* Cu2SiO3 (Cmc21, #36): B3LYP formation enthalpy -1.72 eV per atom